r2SCAN meta-GGA predicts that O substituting for S in Cs2SeS2 (space group Cmc21) (1 in 12) has a calculated largest gap near E_F of 1.256 eV and a calculated gap between the highest occupied and lowest unoccupied levels of 1.256 eV.